Computed values

## a Si vacancy near the interface of pseudomorphic Si0.75Ge0.25 on Si(001), 2.1 Å into the Si0.75Ge0.25 from interface 1, at a site bonded to 4 Si
hybrid DFT (HSE06) results
remark: one site in one model; a nearby site is lower; a lower state of another sort isn't counted; this method missed its lab check
optical (vertical) defect level for charge 0 → -1, referenced to the valence band edge of Si0.75Ge0.25: 0.73 eV
relaxation energy after the vertical transition from charge 0 to -1: 0.19 eV
optical (vertical) defect level for charge -1 → 0, referenced to the valence band edge of Si0.75Ge0.25: 0.38 eV
relaxation energy after the vertical transition from charge -1 to 0: 0.17 eV
ΔQ (0/-1): 2.8 amu^½ Å